First-principles data

r2SCAN+rVV10 predicts that C6H11NO4 (C2, no. 5) has an electron band mass of 3.70 m0.

r2SCAN+rVV10 predicts that S2Se2Tl2U (Immm, no. 71) has an electron band mass of 2.00 m0.

r2SCAN+rVV10 gives C12H16Cl2N2Si (P-1, no. 2) an electron band mass of 9.70 m0.

r2SCAN+rVV10 gives C23H16S (P-1, no. 2) an electron band mass of 5.60 m0.

r2SCAN+rVV10 gives C4H12N18O4Zn (P21/c, no. 14) an electron band mass of 9.80 m0.

r²SCAN predicts that barium europium aluminum oxide (Ba2EuAlO5) (P21, no. 4) has an electron band mass of 8.40 m0.

r2SCAN+rVV10 predicts that BaGeMgSe4 (P21/m, no. 11) has an electron band mass of 0.70 m0.

r2SCAN+rVV10 gives potassium promethium yttrium telluride (K3PmY2Te6) (C2/m, no. 12) an electron band mass of 0.50 m0.

r²SCAN gives NaNdO2 (I41/amd) an electron band mass of 0.42 m0.

r2SCAN+rVV10 gives Tl2H2Te (R-3m) an electron band mass of 0.26 m0.

r2SCAN+U+rVV10 gives manganese(IV) sulfate (Mn(SO4)2) (C2/m, no. 12) an electron band mass of 16.00 m0.

r2SCAN+rVV10 gives barium silver iodide (BaAgI3) (C2/m, no. 12) an electron band mass of 0.50 m0.

r²SCAN predicts that Na3ScRh2O6 (C2/m) has an electron band mass of 1.90 m0.

r2SCAN+rVV10 gives ScIrCl6 (C2) an electron band mass of 4.30 m0.

r2SCAN+rVV10 gives C8H8FNO2 (P21/c, no. 14) an electron band mass of 3.90 m0.

r2SCAN+rVV10 predicts that CaGa2I8 (C2/m) has an electron band mass of 0.66 m0.

r²SCAN predicts that B2CS (I-42d, no. 122) has an electron band mass of 0.38 m0.

r2SCAN+U predicts that Ca2NiO6Po (P21/c, no. 14) has an electron band mass of 0.75 m0.

r²SCAN gives Gd2InSbO7 (Imma) an electron band mass of 0.39 m0.

r²SCAN gives Rb3NpTi2O8 (P-3m1) an electron band mass of 3.30 m0.

r²SCAN predicts that neodymium gadolinium sulfide (NdGdS3) (Cmcm, no. 63) has an electron band mass of 0.53 m0.

r2SCAN+U predicts that LiLa2WO6 (P21/c) has an electron band mass of 4.80 m0.

r²SCAN predicts that barium scandium fluoride (Ba3Sc2F12) (P4/mbm, no. 127) has an electron band mass of 14.00 m0.

r²SCAN predicts that rubidium plutonium molybdenum oxide (RbPuMo2O8) (P-3m1, no. 164) has an electron band mass of 5.80 m0.